When thermal ALD of Pt on Pt(111) using Pt(CH3)2(CO)2 and CH3CH2OH (doses: 10 Pa for 2 s then 100 Pa for 10 s, with 5 s purges) is calculated with a mean-field microkinetic model on r2SCAN+rVV10//rev-vdW-DF2 (worse than guessing on published processes) (remark: this model missed its lab check; the model has no sink for the precursor's carbon, so any that stays limits growth; unlimited, CVD-like growth from an endless supply of gas, with solid C favoured), the net growth per cycle (GPC) of Pt at 300 °C is 870 atoms/nm² and the net growth per cycle (GPC) of Pt at 400 °C is 4000 atoms/nm².